Calculated properties

formula; symmetry; case; method; remark; result
3C-SiC; F-43m; Pt on Si's site, net spin 2 μB at charge 0 and 3 μB at charge -1; HSE06; the spin is unsure; "E(−/0) - E_VBM 1.74 eV; E_CBM - E(−/0) 0.49 eV"
the reaction Sc(Me-amd)3* → Sc(CH3NC(CH3)NCH2)(Me-amd)2* + H* on Al/Sc-terminated Al3Sc(111) precovered with 2.0 Me-amd per nm²; -; 2.03 nm² cell, Me-amd: N,N'-dimethylacetamidinate; r2SCAN+rVV10//rev-vdW-DF2; "the same calculation in rev-vdW-DF2 missed its lab check on clean surfaces' barriers; the layer rearranges into a higher form than its reference, and a lower one may exist; any barrier to entering the layer is left out"; TS energy vs. gas-phase reactant 0.35 eV
nucleophilic cleavage of the Si–O bond of SiF3–OZr(OH)3, a molecular model of zirconium silicate, by the F⁻ ion in water; -; 3 additional explicit waters, etchant concentration 1 mol/L, associative mechanism, alternative to the lowest-energy path located; ωB97M-V/SMD//B3LYP-D4; "this method missed its lab check; the metal has fewer neighbors than in many solids, so may react far more easily than its film; the metal may hold too few waters; forms with a further bridge, which can be much lower, were left out"; free energy of activation ΔG_act (25 °C, max. rise from reactants or any prior minimum) 51.1 kJ/mol
O(ads) on NiSi2(111) (Si termination, CO precoverage 7.8 nm⁻²); -; slab cell with a surface area of 1.15 nm²; rev-vdW-DF2; "the surface itself rearranges; an adsorbed state may be short-lived; the layer has a lower arrangement that the search missed; the layer is metastable"; shortest O-Si distance (adsorbate O, surface Si) 1.71 angstrom
Nb2N; P-31m; dissolved Cr, rich limits set by the pure elements or spontaneous vacancies, ignoring other compounds; PBEsol on r2SCAN geometries; not checked against measurements; "activation energy for interstitial diffusion at equilibrium under Nb-rich conditions, referenced to the most stable site 4.53 eV; activation energy for interstitial diffusion at equilibrium under N-rich conditions, referenced to the most stable site 6.14 eV"
GaSb (F-43m) with Al replacing 3.12% of the Ga atoms (5.5×10²⁰ cm⁻³); -; regular array of uncharged dopant atoms, r2SCAN+rVV10-optimized cell of the undoped host, spin-orbit effects omitted; r²SCAN; the same calculation in HSE06 missed its lab check; calculated shift in bandgap energy from the undoped to the doped crystal (host-like band edges) 0.047 eV
gaseous TiCl4(py)⁺; -; doublet, cation of: tetrachloro(pyridine)titanium; ωB97X-D3(BJ); -; zero-point vibrational energy 2.668 eV
amorphous In-Ga-Zn oxide (In:Ga:Zn = 2:1:2); -; "Zn atom (bonded to 4 O; 3.11 Å from the defect) at interstitial H (charge -1; as a hydroxyl; nearest metals Zn at 2.4 Å, In at 2.5 Å, Zn at 2.7 Å, In at 2.9 Å and In at 3.0 Å)"; LAK on r2SCAN geometries; "such values missed their lab check; a learned potential made the glass; it may ionize in a larger cell; metals trap two of the electrons, and in HSE06 such forms are almost never as stable as charge +1"; QCC C_Q for Zn-67 22.3 MHz
α-cristobalite SiO2(101) surface with 4.9 single silanol groups per nm²; -; "band of the O-H stretch of hydrogen-bonded OH bonded to Si (the higher in wavenumber of 2 such; one mode per cell) at the reacting site after the step O-H* + Hf(OiPr)4 → O-Hf(OiPr)3* + iPrOH, 1.6 nm² per periodic cell"; rev-vdW-DF2; "such values missed their lab check in r2SCAN+rVV10; the product may have lower forms"; harmonic normal-mode frequency 3307 cm⁻¹
amorphous In-Zn oxide (In:Zn = 5:1); -; "Zn atom (bonded to 5 O; 3.54 Å from the defect) at an O vacancy holding one H (charge -1; as H on metal; the missing O was bonded to 3 In; nearest metals In at 1.9 Å, In at 2.0 Å, In at 3.4 Å, In at 3.5 Å and Zn at 3.5 Å)"; HSE06 on r2SCAN geometries; "such values missed their lab check; a learned potential made the glass; it may ionize in a larger cell; metals trap two of the electrons, and in HSE06 such forms are almost never as stable as charge +1"; QCC C_Q for Zn-67 -25.7 MHz
dissociation of adsorbed SiH2OC(CH3)(CHC(CH3)(O)) into adsorbed SiHOC(CH3)(CHC(CH3)(O)) and an adsorbed H atom on the (111) surface of Pt; -; -; rev-vdW-DF2; "this method missed its lab check; the saddle is mainly another motion than the bond's breaking"; ETS − EIS, with the adsorbed reactant as initial state 0.09 eV
reaction MoO2(acac)2* → MoO(acac)2* + O* on Mo(321); -; acac: acetylacetonate; harmonic transition-state theory on rev-vdW-DF2; "this method missed its lab check on barriers; the barrier may be far too high, as the path may not begin at the reactant's lowest pose"; "log10 of the forward rate constant in s⁻¹ at 200 °C 5.7; log10 of the forward rate constant in s⁻¹ at 300 °C 7.1; log10 of the forward rate constant in s⁻¹ at 400 °C 8.1; log10 kb (s⁻¹ per site, unit coverages) at 300 °C -4.2"
wurtzite AlN; P63mc; Ti on Al's site next to Zr on Al's site, charge 0, spin 1, about Cs symmetry, nucleus: Ti with 4 N at 1.99 to 2.10 Å, part of the defect and with the most spin; r2SCAN on HSE06 geometries; "not checked against measurements; the ground state is unsure"; nuclear quadrupole coupling constant CQ of ⁴⁷Ti 20.6 MHz
gallium arsenide GaAs; -; arsenic-boron pair (AsGa–BGa), defect charge of +2; r²SCAN; "such values missed their lab check; one k-point can split like atoms by about 0.3 eV"; "As 3d binding energy shift relative to defect-free bulk in the initial-state approximation (single atom 1.3 Å from the defect centre) 1.46 eV; As 3d binding energy shift relative to defect-free bulk in the initial-state approximation (single atom 2.0 Å from the defect centre) 2.61 eV; initial-state contribution to the As 3d XPS binding-energy shift from the pristine crystal, averaged over 2 atoms 2.9 Å from the defect centre 0.65 eV; initial-state contribution to the As 3d XPS binding-energy shift from the pristine crystal, averaged over 2 atoms 3.2 Å from the defect centre 1.19 eV; As 3d binding energy shift relative to defect-free bulk in the initial-state approximation (single atom 3.9 Å from the defect centre) 0.64 eV; As 3d binding energy shift relative to defect-free bulk in the initial-state approximation (single atom 4.3 Å from the defect centre) 1.20 eV"
amorphous phase of In-Ga-Zn-O with 3:1:2 cation stoichiometry; -; "O atom (neighbours Ga at 1.94 Å (which has 4 O), In at 2.22 Å (5 O), In at 2.22 Å (5 O), In at 2.30 Å (6 O); 1.67 Å from the defect) at an O vacancy (charge +2; the missing O was bonded to 2 In, 1 Ga and 1 Zn; nearest metals In at 2.0 Å, Ga at 2.1 Å, In at 2.6 Å, Zn at 2.8 Å and Zn at 3.2 Å)"; LAK on r2SCAN geometries; "such values missed their lab check; a learned potential made the glass; includes a lasting rearrangement of the glass; the sign means little, as η is near 1"; "oxygen-17 quadrupolar coupling C_Q 1.88 MHz; asymmetry ηQ of the quadrupole coupling tensor 0.93"
titanium silicide TiSi; No. 62; titanium-site aluminum (AlTi), chemical potentials bounded by the elemental phases or spontaneous vacancy formation, competing compounds not considered; r²SCAN; not checked against measurements; "defect formation energy of dissolved Al, Ti-rich chemical potentials, bulk Al reference 2.91 eV; defect formation energy of dissolved Al, Si-rich chemical potentials, bulk Al reference 1.30 eV"
amorphous phase of In-Ga-Zn-O with 5:1:3 cation stoichiometry; -; Zn atom (bonded to 4 O at 1.90 to 2.10 Å), defect-free, melt-quenched sample 6; r2SCAN with semicore states; "such values missed their lab check; a learned potential made the glass"; QCC C_Q for Zn-67 -29.0 MHz
gaseous Co(CO)(NO); -; name: carbonyl(nitrosyl)cobalt; G0W0@ωB97X-D3(BJ)//ωB97X-D3(BJ); "not checked against measurements; spin-contaminated"; "ionization energy of occupied level 19, counted from the highest, degenerate levels grouped 22.2 eV; ionization energy of occupied level 20, counted from the highest, degenerate levels grouped 34.1 eV; ionization energy of occupied level 21, counted from the highest, degenerate levels grouped 35.3 eV"
the (101)[010] symmetric tilt grain boundary in C11b MoSi2; -; pulled along its normal at 0 K with the lateral lattice held, 30-site bicrystal 3.2 Å across at its narrowest with boundaries 15 Å apart, 450 eV cutoff, strain counted from the clean bicrystal's length, tension positive; r²SCAN; -; "normal stress at 0% strain 0.1 GPa; normal stress at 3% strain 12.3 GPa; normal stress at 6% strain 22.4 GPa; normal stress at 9% strain 30.3 GPa; normal stress at 12% strain 36.2 GPa; normal stress at 15% strain 40.1 GPa"
hafnium zirconium oxide HfZrO4; No. 7; oxygen-site sulfur (SO), at an O site coordinated by 2 Hf and 1 Zr (mean distance 2.11 Å), magnetic moment 1 μB in charge state +1 and 0 μB in charge state 0; r²SCAN; "one charge is never the lowest (negative U); such values missed their lab check"; "ΔE_rel at q = +1, initial geometry q = 0 0.78 eV; dimensionless Huang–Rhys coupling constant S for the defect relaxing in charge state +1 from its charge 0 geometry 22; effective vibrational quantum ħΩ at charge +1 along the generalized coordinate Q between charge states +1 and 0 27 meV; ΔE_rel at q = 0, initial geometry q = +1 0.91 eV; dimensionless Huang–Rhys coupling constant S for the defect relaxing in charge state 0 from its charge +1 geometry 25; effective vibrational quantum ħΩ at charge 0 along the generalized coordinate Q between charge states +1 and 0 28 meV"
gaseous NCl; -; name: nitrogen monochloride; binary-encounter-Bethe (BEB) theory on G0W0 levels//ωB97X-D3(BJ); not checked against measurements; electron energy at the peak of the ionisation cross section 78 eV
diamond cubic Si; Fd-3m; Sb on Si's site next to Se on Si's site, charge 0, spin 1/2, about C3v symmetry, nucleus: Si with 4 Si at 2.34 to 2.36 Å, 5.79 Å from the atom with the most spin, mean of 3 alike; HSE06; probably depends on the cell's size; "spin density integrated over the atom's Voronoi cell 0.005 electrons; s-orbital spin population in the atom's PAW sphere 0.002 electrons; p-projected spin magnetization within the atom's PAW sphere 0.001 electrons"
amorphous phase of In-Ga-Zn-O with 1:4:1 cation stoichiometry; -; O atom (neighbours Ga at 1.85 Å (which has 4 O), Ga at 1.94 Å (4 O), In at 2.14 Å (5 O)), defect-free, melt-quenched sample 6; LAK ΔSCF on r2SCAN geometries; "not checked against measurements; a learned potential made the glass"; core-electron binding energy shift ΔCEBE of O 1s from the O mean in the defect-free film 0.76 eV
Os; No. 194; substrate-free layer, 3.01 nm thick, parallel to the (11-20) plane, 22-layer slab at 300 K, current in the [1-100] direction; RPBE on rescaled r2SCAN geometries; "not checked against measurements; functionals differ widely on its moments"; "Sharvin conductance per width GSh/W at a Fermi-level offset of -0.2 eV 24.8 G₀/nm; Sharvin conductance per width GSh/W at a Fermi-level offset of -0.1 eV 25.0 G₀/nm; Sharvin conductance per width GSh/W at a Fermi-level offset of +0.1 eV 25.8 G₀/nm; Sharvin conductance per width GSh/W at a Fermi-level offset of +0.2 eV 25.2 G₀/nm"